Computed values

r²SCAN predicts that Ti4Sb4Te3Se (No. 5) has an average nearest-neighbor distance around Te (CN = 4) of 2.916 Å and an average nearest-neighbor distance around Se (CN = 4) of 2.852 Å.
r²SCAN gives Cu2HgGeTe2S2 (Pmn21) an average nearest-neighbor distance around Te (CN = 4) of 2.635 Å.
r²SCAN gives MgAg2SiTe3S (Cm) an average nearest-neighbor distance around Te (CN = 4) of 2.734 Å and an average nearest-neighbor distance around S (CN = 4) of 2.439 Å.
r²SCAN gives Mg2Cd2TeS3 (No. 8) an average nearest-neighbor distance around Te (CN = 4) of 2.746 Å and an average nearest-neighbor distance around S (CN = 4) of 2.529 Å.
GGA-PBEsol predicts that MnNi3Te2Se2 (Cmm2) has an average nearest-neighbor distance around Te (CN = 4) of 2.453 Å.
HSE06 predicts that Cu2SiTe3 (No. 9) has an average nearest-neighbor distance around Te (CN = 4) of 2.576 Å.
r²SCAN gives Cd10S2Te3Se5 (No. 6) an average nearest-neighbor distance around Te (CN = 4) of 2.795 Å and an average nearest-neighbor distance around Se (CN = 4) of 2.665 Å.
HSE06 predicts that Mg2Cd2Zn4Te3Se5 (No. 6) has an average nearest-neighbor distance around Te (CN = 4) of 2.704 Å and an average nearest-neighbor distance around Se (CN = 4) of 2.575 Å.